Simulation summary

Within DFT (r2SCAN), V substituting for Si close to the interface of SiO2 with the polar 4H-SiC surfaces (C-coordinated site (CN = 4) in 4H-SiC, d = 1.3 Å from interface 2, (000-1) C face in contact with SiO2) (remark: one site in one model; shallow levels aren't counted) is found to have a stable charge state at the VBM of 4H-SiC of 1 e and a lowest-formation-energy charge state at the 4H-SiC conduction band minimum of -1 e.